DFT results

The (11-20) face of Fr1 Lu1 S2 [#194] (4.0 Å film) was studied in DFT (r2SCAN), where its ionization energy equals 5.14 eV.

Within DFT (r2SCAN), the (010) face of Al1 In1 Te3 [#14] (8.1 Å film) is found to have an ionization energy of 5.70 eV.

A 2D sheet of F8 Mg1 O2 V2 [#12] (2 layers) was studied in r²SCAN+rVV10, where its ionization energy equals 10.20 eV.

Within DFT (r2SCAN), the (11-20) face of Cd1 Cs2 K2 P2 [#166] (14.4 Å film) is found to have an ionization energy of 2.64 eV.

A 2D sheet of Br6 Cd2 Sn1 [#12] (1 layer) was studied in optB86b-vdW, where its ionization energy equals 6.51 eV.

The (010) face of silver thiogallate [#33] (4.0 Å film) was studied in r²SCAN+D3(BJ)-ATM, where its ionization energy equals 6.41 eV.

Within DFT (r2SCAN), a sheet of Zr3Se4Te2 is found to have an ionization energy of 5.28 eV.

Within DFT (r2SCAN), the (010) face of Br1 Na1 O2 S1 [#11] (11.0 Å film) is found to have an ionization energy of 6.69 eV.

Within DFT (PBEsol), the (100) face of Pd2 S1 Se1 Te2 [#4] (6.1 Å film) is found to have an ionization energy of 5.03 eV.

The (11-20) surface of Cs2Rb2HgBi2 [R-3m] (12.7 Å film) was studied in DFT (PBEsol), where its ionization energy equals 2.72 eV.

Within EV93, the (010) face of S2 Sc2 Te1 [#71] (12.6 Å film) is found to have an ionization energy of 5.07 eV.

The (100) face of Ca1 Cr2 O8 Sr1 [#119] (3.7 Å film) was studied in hybrid DFT (HSE06), where its ionization energy equals 8.13 eV.

Within PBEsol+D3(BJ), the (100) face of Cs2 Sb1 Tl1 [#44] (9.2 Å film) is found to have an ionization energy of 1.97 eV.

Within hybrid DFT (HSE06), the (001) face of Cl1 Na1 O3 [#198] (9.9 Å film) is found to have an ionization energy of 7.72 eV.

Within DFT (r2SCAN), the (100) surface of BaZrN2 [P4/nmm] (10.3 Å film) is found to have an ionization energy of 2.80 eV.

Within hybrid DFT (HSE06), the (010) surface of GaAl3P2Sb2 [Cm] (4.1 Å film) is found to have an ionization energy of 5.86 eV.

Within DFT (r2SCAN), a film, in (110) orientation, of aluminium selenide (about 7 Å thick) is found to have an ionization energy of 6.49 eV.

The (010) face of Ag1 Al1 Cd1 Te3 [#8] (6.6 Å film) was studied in r²SCAN+D4, where its ionization energy equals 5.43 eV.

Within mTASK, the (11-20) face of C4 Mo1 Si1 W2 [#156] (4.7 Å film) is found to have an ionization energy of 4.06 eV.

The (11-20) face of As2 Mg1 O6 [#162] (7.2 Å film) was studied in hybrid DFT (HSE06), where its ionization energy equals 8.85 eV.

Within r²SCAN+rVV10, the (110) face of zinc(II) oxide [#108] (4.5 Å film) is found to have an ionization energy of 5.85 eV. Experiment gives ZnO (P63mc) an ionisation energy of 7.47 eV.

Within PBEsol+D3(BJ), a (001) film of CuBiO3 (about 13 Å thick (on the ordered crystal's own axes)) is found to have an ionization energy of 5.26 eV.

The (11-20) face of Cd2 Hg1 Se2 Te1 [#156] (8.8 Å film) was studied in r²SCAN+D3(BJ), where its ionization energy equals 5.60 eV.

Within SOGGA, the (010) surface of CuGa2AsSe2 [Cmc21] (3.4 Å film) is found to have an ionization energy of 5.10 eV.